Computed values

Q: What does r²SCAN give for the (110) surface of HfIn16O40Pb7 (Fmm2)?
A: The surface formation energy is 1.1 J m-2.